## CaPtCu$_4$ (#187)
TM results
calculated band-gap energy: 0.0 eV